r2SCAN+rVV10 gives As substituting for Al (next to 2 Al and 10 Pt) in Pt5Al3 (Pbam) (1 in 12) an electronic density of states near the Fermi level (within about 0.4 eV) of 0.313 states/eV per atom.
r2SCAN predicts that monoclinic PtNb2S4Se2 (C2/m) has an electronic density of states near the Fermi level (within about 0.4 eV) of 0.153 states/eV per atom.